According to DFT (r2SCAN), an Os atom occupying a Ga lattice site in GaAs (charge +1, atom: As with 1 Os at 2.37 Å and 3 Ga at 2.50 Å, 2.4 Å from the defect) has a ground-state partial charge on arsenic from Bader analysis of -0.43 e and a change in As Bader charge relative to the perfect crystal of 0.24 e.
At the DFT (r2SCAN) level, the Sn-Zn pair (Sn_{In}–Zn_{Ga}) in CuAu-I ordered InGaAs₂ (alternating In and Ga (001) planes (real alloy largely random), charge state 0) shows a net Bader charge of one arsenic atom located 4.3 Å from the centre of the defect of -0.70 e, a net Bader charge of one arsenic atom located 4.5 Å from the centre of the defect of -0.68 e, a mean Bader charge on 2 Ga atoms at 5.5 Å from the defect centre of 0.68 e, a net Bader charge of one indium atom located 5.5 Å from the centre of the defect of 0.70 e and a net Bader charge of one indium atom located 6.2 Å from the centre of the defect of 0.71 e.
According to r²SCAN on r²SCAN+rVV10 geometries, an As atom (bonded to 3 H, and to Al of the surface) of intact adsorbed AsH3 on non-crystalline Al₂O₃ carrying 7.2 fluorine atoms per nm² of surface (0.90 nm⁻² coverage) (remark: one small patch, and a learned potential made the glass; the surface is metastable, as it has a lower form) has an initial-state Bader charge of As (no core hole) of 0.62 e, a Bader charge on As in the core-hole state, including the charge of the hole of 0.48 e and a Bader electrons gained by the adsorbate upon core-hole creation (overestimates the charge transfer) of 0.12.